Compound, Space group, Case, Functional, Electron affinity (EA) [eV], experimental value
ordered Ge₀.₂₅Si₀.₇₅ (010), P2₁/m, "3.9 Å slab, dangling bonds saturated with H", RPBE, 2.63, -
3C-AlN (110), -, slab thickness = 14.0 Å, r2SCAN+D3(BJ), 2.66, "AlN (phase not stated): electron affinity = 1.9 eV (clean surface, approximate)"
scandium indium nitride Sc₂InN₃, I4/mmm, "(110) surface plane, slab thickness = 4.6 Å", GGA-PBE, 3.14, -
ordered Sn₀.₅Ge₀.₅N (010), Ima2, slab thickness = 11.5 Å, r²SCAN, 3.79, -